| Compound | Symmetry | Method | Result |
|---|---|---|---|
| rhombohedral manganese bismuth telluride (Bi2MnTe4) | R-3m | r2SCAN+rVV10 | square root of the c-axis mean-square displacement (MSD) of Bi at 298 K 0.132 angstrom; rms thermal displacement of Bi atoms normal to the c axis at 298 K 0.111 angstrom; square root of the c-axis mean-square displacement (MSD) of Mn at 298 K 0.133 angstrom; rms thermal displacement of Mn atoms normal to the c axis at 298 K 0.114 angstrom; square root of the c-axis mean-square displacement (MSD) of Te at 298 K 0.118 angstrom; rms thermal displacement of Te atoms normal to the c axis at 298 K 0.105 angstrom |
| Sr2SnS3F2 | Pnma | DFT-r2SCAN | rms displacement of Sr along the a axis at 298 K 0.093 angstrom; root-mean-square displacement of strontium atoms along b at 298 K 0.100 angstrom; square root of the c-axis mean-square displacement (MSD) of Sr at 298 K 0.092 angstrom; rms displacement of Sn along the a axis at 298 K 0.098 angstrom; root-mean-square displacement of tin atoms along b at 298 K 0.084 angstrom; square root of the c-axis mean-square displacement (MSD) of Sn at 298 K 0.105 angstrom |
| Eu2SiO3Cl2 | I4/m | DFT-r2SCAN | square root of the c-axis mean-square displacement (MSD) of Cl at 298 K 0.182 angstrom; rms thermal displacement of Cl atoms normal to the c axis at 298 K 0.131 angstrom |
| trigonal Ba3Fe2SnO9 | P-3m1 | r2SCAN+U | square root of the c-axis mean-square displacement (MSD) of O at 298 K 0.095 angstrom; rms thermal displacement of O atoms normal to the c axis at 298 K 0.101 angstrom |
| GeAsTe3 | P21/m | r2SCAN+rVV10 | rms displacement of Ge along the a axis at 298 K 0.140 angstrom; root-mean-square displacement of germanium atoms along b at 298 K 0.125 angstrom; square root of the c-axis mean-square displacement (MSD) of Ge at 298 K 0.145 angstrom; rms displacement of As along the a axis at 298 K 0.154 angstrom; root-mean-square displacement of arsenic atoms along b at 298 K 0.130 angstrom; square root of the c-axis mean-square displacement (MSD) of As at 298 K 0.140 angstrom |
| hexagonal W5N6 | P63/mcm | DFT-r2SCAN | square root of the c-axis mean-square displacement (MSD) of W at 298 K 0.037 angstrom; rms thermal displacement of W atoms normal to the c axis at 298 K 0.040 angstrom; square root of the c-axis mean-square displacement (MSD) of N at 298 K 0.053 angstrom; rms thermal displacement of N atoms normal to the c axis at 298 K 0.054 angstrom |
| trigonal Ba2SnTe3 | P-3m1 | r2SCAN+rVV10 | square root of the c-axis mean-square displacement (MSD) of Ba at 298 K 0.122 angstrom; rms thermal displacement of Ba atoms normal to the c axis at 298 K 0.110 angstrom; square root of the c-axis mean-square displacement (MSD) of Sn at 298 K 0.160 angstrom; rms thermal displacement of Sn atoms normal to the c axis at 298 K 0.208 angstrom; square root of the c-axis mean-square displacement (MSD) of Te at 298 K 0.112 angstrom; rms thermal displacement of Te atoms normal to the c axis at 298 K 0.118 angstrom |
| rhombohedral iridium sesquisulfide (Ir2S3) | R-3c | DFT-r2SCAN | square root of the c-axis mean-square displacement (MSD) of Ir at 298 K 0.054 angstrom; rms thermal displacement of Ir atoms normal to the c axis at 298 K 0.051 angstrom; square root of the c-axis mean-square displacement (MSD) of S at 298 K 0.061 angstrom; rms thermal displacement of S atoms normal to the c axis at 298 K 0.057 angstrom |
| double perovskite LiLa2NbO6 | - | DFT-r2SCAN | rms displacement of Nb along the a axis at 298 K 0.069 angstrom; root-mean-square displacement of niobium atoms along b at 298 K 0.071 angstrom; square root of the c-axis mean-square displacement (MSD) of Nb at 298 K 0.068 angstrom; rms displacement of O along the a axis at 298 K 0.091 angstrom; root-mean-square displacement of oxygen atoms along b at 298 K 0.093 angstrom; square root of the c-axis mean-square displacement (MSD) of O at 298 K 0.091 angstrom |
| monoclinic Na2CeS3 | C2/m | DFT-r2SCAN | rms displacement of S along the a axis at 298 K 0.106 angstrom; root-mean-square displacement of sulfur atoms along b at 298 K 0.105 angstrom; square root of the c-axis mean-square displacement (MSD) of S at 298 K 0.107 angstrom |
| monoclinic Ba2Ni3F10 | C2/m | r2SCAN+U | rms displacement of Ba along the a axis at 298 K 0.091 angstrom; root-mean-square displacement of barium atoms along b at 298 K 0.096 angstrom; square root of the c-axis mean-square displacement (MSD) of Ba at 298 K 0.092 angstrom; rms displacement of Ni along the a axis at 298 K 0.077 angstrom; root-mean-square displacement of nickel atoms along b at 298 K 0.076 angstrom; square root of the c-axis mean-square displacement (MSD) of Ni at 298 K 0.083 angstrom |
| monoclinic Ba2Ni(OH)6 | P21/c | r2SCAN+U | rms displacement of O along the a axis at 298 K 0.123 angstrom; root-mean-square displacement of oxygen atoms along b at 298 K 0.123 angstrom; square root of the c-axis mean-square displacement (MSD) of O at 298 K 0.118 angstrom; rms displacement of H along the a axis at 298 K 0.177 angstrom; root-mean-square displacement of hydrogen atoms along b at 298 K 0.186 angstrom; square root of the c-axis mean-square displacement (MSD) of H at 298 K 0.169 angstrom |
| monoclinic Ba2Ce(CO3)3F | P21/m | r2SCAN+U | rms displacement of C along the a axis at 298 K 0.087 angstrom; root-mean-square displacement of carbon atoms along b at 298 K 0.083 angstrom; square root of the c-axis mean-square displacement (MSD) of C at 298 K 0.090 angstrom; rms displacement of O along the a axis at 298 K 0.108 angstrom; root-mean-square displacement of oxygen atoms along b at 298 K 0.101 angstrom; square root of the c-axis mean-square displacement (MSD) of O at 298 K 0.116 angstrom |
| monoclinic LaCO | C2/m | DFT-r2SCAN | rms displacement of O along the a axis at 298 K 0.087 angstrom; root-mean-square displacement of oxygen atoms along b at 298 K 0.092 angstrom; square root of the c-axis mean-square displacement (MSD) of O at 298 K 0.095 angstrom |
| monoclinic CuPdF4 | P21/c | r2SCAN+rVV10 | rms displacement of F along the a axis at 298 K 0.111 angstrom; root-mean-square displacement of fluorine atoms along b at 298 K 0.133 angstrom; square root of the c-axis mean-square displacement (MSD) of F at 298 K 0.150 angstrom |
| monoclinic Tm(SeO3)F | P21/c | DFT-r2SCAN | rms displacement of O along the a axis at 298 K 0.079 angstrom; root-mean-square displacement of oxygen atoms along b at 298 K 0.097 angstrom; square root of the c-axis mean-square displacement (MSD) of O at 298 K 0.106 angstrom; rms displacement of F along the a axis at 298 K 0.129 angstrom; root-mean-square displacement of fluorine atoms along b at 298 K 0.088 angstrom; square root of the c-axis mean-square displacement (MSD) of F at 298 K 0.080 angstrom |
| orthorhombic ferrous orthosilicate (Fe2SiO4) | Pnma | r2SCAN+U | rms displacement of Fe along the a axis at 298 K 0.082 angstrom; root-mean-square displacement of iron atoms along b at 298 K 0.076 angstrom; square root of the c-axis mean-square displacement (MSD) of Fe at 298 K 0.076 angstrom; rms displacement of Si along the a axis at 298 K 0.070 angstrom; root-mean-square displacement of silicon atoms along b at 298 K 0.072 angstrom; square root of the c-axis mean-square displacement (MSD) of Si at 298 K 0.059 angstrom |
| MnInCrO4 | Imma | r2SCAN+U | rms displacement of Mn along the a axis at 298 K 0.075 angstrom; root-mean-square displacement of manganese atoms along b at 298 K 0.080 angstrom; square root of the c-axis mean-square displacement (MSD) of Mn at 298 K 0.075 angstrom; rms displacement of In along the a axis at 298 K 0.072 angstrom; root-mean-square displacement of indium atoms along b at 298 K 0.062 angstrom; square root of the c-axis mean-square displacement (MSD) of In at 298 K 0.067 angstrom |
| orthorhombic RbY(SeO3)2 | Pnma | DFT-r2SCAN | rms displacement of Rb along the a axis at 298 K 0.132 angstrom; root-mean-square displacement of rubidium atoms along b at 298 K 0.119 angstrom; square root of the c-axis mean-square displacement (MSD) of Rb at 298 K 0.149 angstrom; rms displacement of Y along the a axis at 298 K 0.113 angstrom; root-mean-square displacement of yttrium atoms along b at 298 K 0.085 angstrom; square root of the c-axis mean-square displacement (MSD) of Y at 298 K 0.109 angstrom |
| tetragonal Sc2P3N7 | P-421m | DFT-r2SCAN | square root of the c-axis mean-square displacement (MSD) of Sc at 298 K 0.066 angstrom; rms thermal displacement of Sc atoms normal to the c axis at 298 K 0.069 angstrom; square root of the c-axis mean-square displacement (MSD) of P at 298 K 0.052 angstrom; rms thermal displacement of P atoms normal to the c axis at 298 K 0.051 angstrom; square root of the c-axis mean-square displacement (MSD) of N at 298 K 0.063 angstrom; rms thermal displacement of N atoms normal to the c axis at 298 K 0.072 angstrom |
| monoclinic CsCoF3 | C2/m | r2SCAN+U | rms displacement of Cs along the a axis at 298 K 0.113 angstrom; root-mean-square displacement of cesium atoms along b at 298 K 0.114 angstrom; square root of the c-axis mean-square displacement (MSD) of Cs at 298 K 0.130 angstrom; rms displacement of Co along the a axis at 298 K 0.095 angstrom; root-mean-square displacement of cobalt atoms along b at 298 K 0.095 angstrom; square root of the c-axis mean-square displacement (MSD) of Co at 298 K 0.090 angstrom |
| hexagonal CrSeS | P63mc | r2SCAN+rVV10 | square root of the c-axis mean-square displacement (MSD) of Cr at 298 K 0.099 angstrom; rms thermal displacement of Cr atoms normal to the c axis at 298 K 0.076 angstrom; square root of the c-axis mean-square displacement (MSD) of Se at 298 K 0.097 angstrom; rms thermal displacement of Se atoms normal to the c axis at 298 K 0.087 angstrom; square root of the c-axis mean-square displacement (MSD) of S at 298 K 0.098 angstrom; rms thermal displacement of S atoms normal to the c axis at 298 K 0.087 angstrom |
| SrZnNiF6 | P-31c | r2SCAN+U | square root of the c-axis mean-square displacement (MSD) of F at 298 K 0.134 angstrom; rms thermal displacement of F atoms normal to the c axis at 298 K 0.123 angstrom |
| monoclinic NiSO4·H2O | C2/c | r2SCAN+U | rms displacement of Ni along the a axis at 298 K 0.077 angstrom; root-mean-square displacement of nickel atoms along b at 298 K 0.081 angstrom; square root of the c-axis mean-square displacement (MSD) of Ni at 298 K 0.076 angstrom; rms displacement of H along the a axis at 298 K 0.152 angstrom; root-mean-square displacement of hydrogen atoms along b at 298 K 0.154 angstrom; square root of the c-axis mean-square displacement (MSD) of H at 298 K 0.152 angstrom |
| orthorhombic BiSbS3 | Pnma | r2SCAN+rVV10 | rms displacement of Bi along the a axis at 298 K 0.129 angstrom; root-mean-square displacement of bismuth atoms along b at 298 K 0.100 angstrom; square root of the c-axis mean-square displacement (MSD) of Bi at 298 K 0.123 angstrom; rms displacement of Sb along the a axis at 298 K 0.113 angstrom; root-mean-square displacement of antimony atoms along b at 298 K 0.140 angstrom; square root of the c-axis mean-square displacement (MSD) of Sb at 298 K 0.131 angstrom |
| monoclinic ordered CuAlSe1.5S0.5 | C2 | DFT-r2SCAN | rms displacement of Cu along the a axis at 298 K 0.129 angstrom; root-mean-square displacement of copper atoms along b at 298 K 0.127 angstrom; square root of the c-axis mean-square displacement (MSD) of Cu at 298 K 0.130 angstrom; rms displacement of Al along the a axis at 298 K 0.094 angstrom; root-mean-square displacement of aluminum atoms along b at 298 K 0.098 angstrom; square root of the c-axis mean-square displacement (MSD) of Al at 298 K 0.096 angstrom |
| calcite-type vanadium(III) borate | - | r2SCAN+U | square root of the c-axis mean-square displacement (MSD) of V at 298 K 0.058 angstrom; rms thermal displacement of V atoms normal to the c axis at 298 K 0.054 angstrom; square root of the c-axis mean-square displacement (MSD) of B at 298 K 0.071 angstrom; rms thermal displacement of B atoms normal to the c axis at 298 K 0.060 angstrom; square root of the c-axis mean-square displacement (MSD) of O at 298 K 0.077 angstrom; rms thermal displacement of O atoms normal to the c axis at 298 K 0.063 angstrom |
| orthorhombic InAlO3 | Pnma | DFT-r2SCAN | rms displacement of O along the a axis at 298 K 0.066 angstrom; root-mean-square displacement of oxygen atoms along b at 298 K 0.070 angstrom; square root of the c-axis mean-square displacement (MSD) of O at 298 K 0.066 angstrom |
| monoclinic SrSc2F8 | C2/m | DFT-r2SCAN | rms displacement of Sr along the a axis at 298 K 0.094 angstrom; root-mean-square displacement of strontium atoms along b at 298 K 0.083 angstrom; square root of the c-axis mean-square displacement (MSD) of Sr at 298 K 0.098 angstrom; rms displacement of Sc along the a axis at 298 K 0.071 angstrom; root-mean-square displacement of scandium atoms along b at 298 K 0.073 angstrom; square root of the c-axis mean-square displacement (MSD) of Sc at 298 K 0.068 angstrom |
| orthorhombic PrPS | Pnma | DFT-r2SCAN | rms displacement of Pr along the a axis at 298 K 0.073 angstrom; root-mean-square displacement of praseodymium atoms along b at 298 K 0.071 angstrom; square root of the c-axis mean-square displacement (MSD) of Pr at 298 K 0.084 angstrom; rms displacement of P along the a axis at 298 K 0.087 angstrom; root-mean-square displacement of phosphorus atoms along b at 298 K 0.085 angstrom; square root of the c-axis mean-square displacement (MSD) of P at 298 K 0.086 angstrom |
| rhombohedral La6TaO12 | R-3 | DFT-r2SCAN | square root of the c-axis mean-square displacement (MSD) of La at 298 K 0.075 angstrom; rms thermal displacement of La atoms normal to the c axis at 298 K 0.081 angstrom; square root of the c-axis mean-square displacement (MSD) of Ta at 298 K 0.066 angstrom; rms thermal displacement of Ta atoms normal to the c axis at 298 K 0.067 angstrom; square root of the c-axis mean-square displacement (MSD) of O at 298 K 0.093 angstrom; rms thermal displacement of O atoms normal to the c axis at 298 K 0.093 angstrom |
| Eu2TiO5 | Pnma | DFT-r2SCAN | rms displacement of Eu along the a axis at 298 K 0.068 angstrom; root-mean-square displacement of europium atoms along b at 298 K 0.061 angstrom; square root of the c-axis mean-square displacement (MSD) of Eu at 298 K 0.070 angstrom; rms displacement of Ti along the a axis at 298 K 0.062 angstrom; root-mean-square displacement of titanium atoms along b at 298 K 0.064 angstrom; square root of the c-axis mean-square displacement (MSD) of Ti at 298 K 0.064 angstrom |